Calculated properties

Task: estimate the PBEsol+D3(BJ) result for BiSbSe3 (space group R3m).
Answer: lowest optical-branch frequency at the BZ center (negative for an imaginary mode) 56.10 cm⁻¹